{"compound": "TaCrC", "space_group": "P3m1, No. 156", "method": "DFT (PBEsol)", "θ_D from elastic constants [K]": 516.0}